With r2SCAN, we obtain for B on the Ga site (B_Ga) in β-gallia (neutral defect, B off-center at the tetrahedral Ga site) an on-site spring constant k_min of boron in the most compliant direction of 12.5 eV/Å², a B self-force constant in the principal direction of intermediate stiffness of 39.6 eV/Å² and a maximum principal value of the onsite force-constant tensor Φii of the boron atom of 42.3 eV/Å².

With PBEsol, we obtain for B on As's site in zinc-blende GaAs [F-43m] (charge -2) a B self-force constant (same in all directions) of 13.3 eV/Å².

Calculations on B on the Sb site (B_Sb) in zinc-blende gallium(III) antimonide (defect charge of -2) with HSE06 yield a B self-force constant (same in all directions) of 11.8 eV/Å².

With HSE06, we obtain for B on the Si site (B_Si) in zinc-blende GeSi [F-43m, No. 216] (ordered model, q = -1) a B self-force constant (same in all directions) of 12.3 eV/Å².

With r2SCAN, we obtain for B on Hf's site in monoclinic HfO2 [P21/c] (charge -1, B relaxed off the site, like an interstitial beside a vacancy) an on-site spring constant k_min of boron in the most compliant direction of 16.7 eV/Å², a B self-force constant in the principal direction of intermediate stiffness of 39.0 eV/Å² and a maximum principal value of the onsite force-constant tensor Φii of the boron atom of 53.1 eV/Å².

Calculations on B on the Ga site (B_Ga) in rhombohedral IGZO [R3m, No. 160] (ordered approximant, zero net defect charge) with HSE06 (remark: its small supercell probably lowers the symmetry) yield an on-site spring constant k_min of boron in the most compliant direction of 20.2 eV/Å², a B self-force constant in the principal direction of intermediate stiffness of 20.3 eV/Å² and a maximum principal value of the onsite force-constant tensor Φii of the boron atom of 25.5 eV/Å².

Calculations on interstitial B in zinc-blende AlAs [F-43m] (charge +1) with HSE06 (remark: from a small supercell, whose images affect the defect strongly) yield an on-site spring constant k_min of boron in the most compliant direction of 2.3 eV/Å², a B self-force constant in the principal direction of intermediate stiffness of 2.3 eV/Å² and a maximum principal value of the onsite force-constant tensor Φii of the boron atom of 36.3 eV/Å².

Calculations on a substitutional B dopant (B_Ge) in diamond-cubic germanium (defect charge of -1) with PBEsol (remark: from a small supercell, whose images affect the defect strongly; the host's gap nearly or wholly closes in this functional) yield a B self-force constant (same in all directions) of 10.9 eV/Å².

With r2SCAN, we obtain for B on N's site in β-Si3N4 [P63/m] (2c (on the threefold axis) N site, neutral, B relaxed off the site) an on-site spring constant k_min of boron in the most compliant direction of 9.8 eV/Å², a B self-force constant in the principal direction of intermediate stiffness of 30.0 eV/Å² and a maximum principal value of the onsite force-constant tensor Φii of the boron atom of 30.0 eV/Å².

Calculations on zinc-blende boron monoarsenide with PBEsol yield a B self-force constant (same in all directions) of 16.6 eV/Å².

Calculations on B on the In site (B_In) in cubic indium monoarsenide [F-43m, No. 216] (neutral charge state) with PBEsol (remark: the host's gap nearly or wholly closes in this functional) yield a B self-force constant (same in all directions) of 8.3 eV/Å².

With HSE06, we obtain for B at an interstitial site (B_i) in elemental silicon-I (defect charge of +1) (remark: from a small supercell, whose images affect the defect strongly) an on-site spring constant k_min of boron in the most compliant direction of 7.0 eV/Å², a B self-force constant in the principal direction of intermediate stiffness of 7.0 eV/Å² and a maximum principal value of the onsite force-constant tensor Φii of the boron atom of 19.3 eV/Å².

Calculations on B on the C site (B_C) in 4H-carborundum [P63mc, No. 186] (4H phase, carbon k position, net charge -1 on the defect) with PBEsol yield an on-site spring constant k_min of boron in the most compliant direction of 25.6 eV/Å², a B self-force constant in the principal direction of intermediate stiffness of 26.0 eV/Å² and a maximum principal value of the onsite force-constant tensor Φii of the boron atom of 26.0 eV/Å².

With PBEsol, we obtain for B at an interstitial site (B_i) in cubic carbon [Fd-3m, No. 227] (uncharged, spin magnetic moment 1 μB) (remark: from a small supercell, whose images affect the defect strongly) an on-site spring constant k_min of boron in the most compliant direction of 26.9 eV/Å², a B self-force constant in the principal direction of intermediate stiffness of 33.9 eV/Å² and a maximum principal value of the onsite force-constant tensor Φii of the boron atom of 40.7 eV/Å².

With r2SCAN, we obtain for B at an interstitial site (B_i) in periclase (magnesium monoxide) (defect charge of +3) a B self-force constant (same in all directions) of 31.6 eV/Å².